The band of the bend of OH bonded to Si (mixed with the Si-O stretch of OH bonded to Si; motion of the slab's own bonds; the 3rd highest in wavenumber of 3 such; one mode per cell) at the reacting site before the step O-H* + Si(nPr)(OMe)3 → O-Si(nPr)(OMe)2* + MeOH on a-SiO2 surface at a coverage of 4.1 OH/nm² (1.5 nm² per periodic cell) was studied in rev-vdW-DF2 (remark: not checked against measurements; one small patch, and a learned potential made the glass; less sure, as it couples to atoms that were held), where its infrared band strength per cell for out-of-plane polarisation equals 22 km/mol.

The band of the bend of SiH bonded to Ge and two Si (2 modes per cell) at the reacting site before the step Si2H6(g) → Si2H5* + H* (at two bonded surface atoms (bare Ge and bare Ge)) on otherwise H-covered Si(110) (1.3 nm² cell) was studied in PBEsol (remark: not checked against measurements; rough, from few k-points), where its per-cell infrared absorption intensity summed over x and y in the surface plane equals 510 km/mol.

Within PBEsol, the band of the bend of NH bonded to two Si (the lower in wavenumber of 2 such; one mode per cell) on amorphous Si3N4 with 4.3 F and 4.3 NH per nm² (1.2 nm² per periodic cell) (remark: not checked against measurements; one small patch, and a learned potential made the glass; rough, from few k-points) is found to have a per-cell infrared absorption intensity summed over x and y in the surface plane of 140 km/mol.